Simulation summary

- Na4 O3 Sn1 (P1), neutral Na vacancy (site 4 of 4), 32-atom cell: MS2 (remark: doubtful) net μ_spin per cell 0.964 μB
- cubic aluminum nitride(110) surface (F-43m), 6.2 Å film: HSE06@PBE ionization energy 6.70 eV; vs measured: AlN (P63mc): ionisation energy 9.5 eV (air-exposed epitaxial film, unchanged after sputter and anneal, synchrotron ARUPS)
- ordered AlP0.5As0.5 (Cm), Sn incorporated on the As sublattice (site 2 of 3), 1 in 18: PBE+D3 theoretical largest eigenvalue gap in the neighborhood of the Fermi level 0.794 eV, theoretical gap between the highest occupied and lowest unoccupied levels 0.000 eV
- ordered TaPtS0.5Se3.5 (Pm): PBEsol (remark: doubtful: it includes the strain energy of another functional's geometry) E_form -0.56 eV per atom